First-principles data

* clean rutile SnO2(110) surface, etch step *OH + *OH → *O + H2O(g) (H2O forming from OH and a neighbouring OH; once the site has reacted with 2 HBr), in-plane cell area of 1.29 nm²: r2SCAN+rVV10 (remark: not checked against measurements; includes a rearrangement after desorption; sensitive to the slab's thickness) desorption energy E_des of the volatile product 0.90 eV